Computed values

crystal, system, functional, remark, ⁶⁷Zn quadrupolar coupling constant C_Q [MHz]
amorphous oxide with a metal composition of In:Ga:Zn = 1:1:2, "Zn atom (bonded to 5 O; 3.51 Å from the defect) at an O vacancy (charge +2; the missing O was bonded to 2 In and 2 Zn; nearest metals Zn at 2.0 Å, In at 2.4 Å, In at 2.4 Å, Zn at 3.0 Å and Ga at 3.4 Å)", HSE06 on r2SCAN geometries, such values missed their lab check; a learned potential made the glass; includes a lasting rearrangement of the glass, -21.7